{"formula": "Pb3Sn2Se4Te", "sg": "#160", "xc": "DFT-LDA", "min. optical phonon freq. at Γ (imag. as negative) [cm^-1]": 17.67}
{"formula": "MgZn2Te3", "sg": "Cmc21", "xc": "DFT (PBEsol)", "min. optical phonon freq. at Γ (imag. as negative) [cm^-1]": 38.02}
{"formula": "LiSr2AgO4", "sg": "#123", "xc": "SG4", "min. optical phonon freq. at Γ (imag. as negative) [cm^-1]": 98.93}
{"formula": "K2AgNbO4", "sg": "I-4", "case": "on the lattice of K2NaNbO4", "xc": "DFT (PBEsol)", "min. optical phonon freq. at Γ (imag. as negative) [cm^-1]": 58.86, "⟨ε_∞⟩": 3.295, "direction-averaged n(0)": 1.815, "linear birefringence (e-ray index minus o-ray index)": 0.024}
{"formula": "CdHg2ZnTeS3", "sg": "#38", "case": "[010], [001] shear strain component = +4.5%", "xc": "GAM", "min. optical phonon freq. at Γ (imag. as negative) [cm^-1]": 21.13}
{"formula": "LaBiAl2O6", "sg": "Imm2", "case": "-1.5% uniaxial strain along [100]", "xc": "HSE06 hybrid DFT", "min. optical phonon freq. at Γ (imag. as negative) [cm^-1]": 55.97}
{"formula": "CdO", "sg": "#160", "case": "-2% axial strain in the [0001] direction", "xc": "DFT (PBEsol)", "min. optical phonon freq. at Γ (imag. as negative) [cm^-1]": 44.93}
{"formula": "Rb2CaCl2Br2", "sg": "#139", "xc": "DFT (PBEsol)", "min. optical phonon freq. at Γ (imag. as negative) [cm^-1]": 34.47, "⟨ε_∞⟩": 2.724, "direction-averaged n(0)": 1.650, "linear birefringence (e-ray index minus o-ray index)": 0.018}